[GGA-PBEsol] (010) ordered Hf0.5Zr0.5MoC2 surface (No. 12), 7.9 Å thick film: average nearest-neighbor distance = 2.101 Å, distance between the top and bottom atomic planes of the slab = 6.374 Å, smallest interatomic separation = 1.993 Å
[GGA-PBEsol] (100) CuCsO surface (No. 63), 8.9 Å thick film: average nearest-neighbor distance = 2.209 Å, distance between the top and bottom atomic planes of the slab = 5.842 Å, smallest interatomic separation = 1.820 Å
[GGA-PBE] (100) marcasite-type RuTe2 surface (No. 58), 8.0 Å thick film: average nearest-neighbor distance = 2.575 Å, distance between the top and bottom atomic planes of the slab = 7.648 Å, smallest interatomic separation = 2.532 Å
[GGA-PBEsol] PtCo, thin (110)-oriented layer, ~11 Å thick, outermost Pt replaced by Al: average nearest-neighbor distance = 2.551 Å, thickness between the outermost atoms = 9.178 Å, distance from a substituted site to the nearest host atom in the film = 2.562 Å
[GGA-PBE] chalcopyrite LiInTe2 (I-42d), (110) surface, 6.9 Å film: average nearest-neighbor distance = 2.742 Å, distance between the top and bottom atomic planes of the slab = 5.099 Å, smallest interatomic separation = 2.675 Å
[GGA-PBEsol] HfTiSi2 (Pmn21), (100) surface, 3.7 Å film: average nearest-neighbor distance = 2.511 Å, distance between the top and bottom atomic planes of the slab = 2.134 Å, smallest interatomic separation = 2.413 Å
[DFT-LDA] (11-20) AlGa2Sb3 surface (No. 156), 4.3 Å thick film: average nearest-neighbor distance = 2.590 Å, distance between the top and bottom atomic planes of the slab = 2.782 Å, smallest interatomic separation = 2.578 Å
[PBE+D3(BJ)] ordered GaSe0.5S0.5 (No. 156), two-dimensional structure, number of layers: 1: average nearest-neighbor distance = 2.420 Å, thickness between the outermost atoms = 4.750 Å, cell parameter a = 3.692 Å
[GGA-PBEsol] (10-10) AlInO3 surface (No. 194), 5.6 Å thick film: average nearest-neighbor distance = 1.894 Å, distance between the top and bottom atomic planes of the slab = 4.648 Å, smallest interatomic separation = 1.744 Å
[GGA-PBEsol] InAlNSb (P3m1), (11-20) surface, 5.8 Å film: average nearest-neighbor distance = 2.099 Å, distance between the top and bottom atomic planes of the slab = 4.959 Å, smallest interatomic separation = 1.799 Å
[GGA-PBE] (001) HgGa surface (No. 198), 8.6 Å thick film: average nearest-neighbor distance = 2.761 Å, distance between the top and bottom atomic planes of the slab = 6.454 Å, smallest interatomic separation = 2.653 Å
[GGA-PBEsol] (11-20) Ni2Pd surface (No. 164), 5.2 Å thick film: average nearest-neighbor distance = 2.399 Å, distance between the top and bottom atomic planes of the slab = 4.121 Å, smallest interatomic separation = 2.331 Å
[GGA-PBEsol] (110) CsCl-type CoHf surface, 4.4 Å thick film: average nearest-neighbor distance = 2.469 Å, distance between the top and bottom atomic planes of the slab = 2.234 Å, smallest interatomic separation = 2.469 Å
[GGA-PBEsol] (100) Cu3Mn2 surface (No. 12), 3.7 Å thick film: average nearest-neighbor distance = 2.476 Å, distance between the top and bottom atomic planes of the slab = 2.175 Å, smallest interatomic separation = 2.455 Å
[DFT-LDA] (010) ordered Mg0.4Cd0.2Hg0.4S0.4Te0.6 surface (No. 8), 4.4 Å thick film: average nearest-neighbor distance = 2.529 Å, distance between the top and bottom atomic planes of the slab = 3.252 Å, smallest interatomic separation = 2.355 Å
[GGA-PBEsol] (110) Sn4PbSe5 surface (No. 139), 6.0 Å thick film: average nearest-neighbor distance = 2.740 Å, distance between the top and bottom atomic planes of the slab = 2.885 Å, smallest interatomic separation = 2.720 Å
[GGA-PBE] (100) FeNi3 surface (No. 139), 7.1 Å thick film: average nearest-neighbor distance = 2.447 Å, distance between the top and bottom atomic planes of the slab = 5.222 Å, smallest interatomic separation = 2.438 Å
[GGA-PBEsol] (100) SnOsS surface (No. 31), 7.6 Å thick film: average nearest-neighbor distance = 2.377 Å, distance between the top and bottom atomic planes of the slab = 6.234 Å, smallest interatomic separation = 2.224 Å
[GGA-PBEsol] (10-10) SiGe5C6 surface (No. 157), 4.8 Å thick film: average nearest-neighbor distance = 1.694 Å, distance between the top and bottom atomic planes of the slab = 3.578 Å, smallest interatomic separation = 1.340 Å
[GGA-PBEsol] (100) marcasite-type RuP2 surface, 10.2 Å thick film: average nearest-neighbor distance = 2.250 Å, distance between the top and bottom atomic planes of the slab = 9.250 Å, smallest interatomic separation = 2.211 Å
[GGA-PBEsol] (001) In2AuSb2 surface (No. 13), 11.4 Å thick film: average nearest-neighbor distance = 2.757 Å, distance between the top and bottom atomic planes of the slab = 10.53 Å, smallest interatomic separation = 2.694 Å
[GGA-PBEsol] K2HgAs (P63/mmc), (10-10) surface, 4.5 Å film: average nearest-neighbor distance = 2.895 Å, distance between the top and bottom atomic planes of the slab = 3.650 Å, smallest interatomic separation = 2.590 Å
[GGA-PBEsol] (0001) Mg2CaSb2 surface (No. 164), 14.9 Å thick film: average nearest-neighbor distance = 2.882 Å, distance between the top and bottom atomic planes of the slab = 12.50 Å, smallest interatomic separation = 2.751 Å
[GGA-PBEsol] (11-20) GaIn2As2Sb surface (No. 156), 4.3 Å thick film: average nearest-neighbor distance = 2.544 Å, distance between the top and bottom atomic planes of the slab = 3.205 Å, smallest interatomic separation = 2.419 Å
[GGA-PBEsol] (010) ZnCd2S2Se surface (No. 44), 6.1 Å thick film: average nearest-neighbor distance = 2.391 Å, distance between the top and bottom atomic planes of the slab = 4.130 Å, smallest interatomic separation = 2.322 Å
[GGA-PBEsol] (100) ordered W0.5Mo0.5N surface (No. 25), 4.3 Å thick film: average nearest-neighbor distance = 2.081 Å, distance between the top and bottom atomic planes of the slab = 2.691 Å, smallest interatomic separation = 2.046 Å
[r²SCAN] (100) MoW2Si6 surface (No. 12), 7.8 Å thick film: average nearest-neighbor distance = 2.521 Å, distance between the top and bottom atomic planes of the slab = 6.289 Å, smallest interatomic separation = 2.505 Å
[GGA-PBE] (110) ZnAgMg2 surface (No. 225), 9.4 Å thick film: average nearest-neighbor distance = 2.868 Å, distance between the top and bottom atomic planes of the slab = 7.381 Å, smallest interatomic separation = 2.860 Å
[GGA-PBE] AlAs, thin (110)-oriented layer, ~10 Å thick, outermost As replaced by N: average nearest-neighbor distance = 2.177 Å, thickness between the outermost atoms = 6.709 Å, distance from a substituted site to the nearest host atom in the film = 1.871 Å
[GGA-PBE] (001) rock-salt NbC surface (No. 225), 17.9 Å thick film: average nearest-neighbor distance = 2.195 Å, distance between the top and bottom atomic planes of the slab = 15.77 Å, smallest interatomic separation = 2.088 Å
[GGA-PBE] (010) ordered PtGe0.5Si0.5 surface (No. 26), 6.1 Å thick film: average nearest-neighbor distance = 2.387 Å, distance between the top and bottom atomic planes of the slab = 4.514 Å, smallest interatomic separation = 2.330 Å
[GGA-PBEsol] Ru, thin (0001)-oriented layer, ~8 Å thick, outermost Ru replaced by Fe: average nearest-neighbor distance = 2.537 Å, thickness between the outermost atoms = 6.102 Å, distance from a substituted site to the nearest host atom in the film = 2.537 Å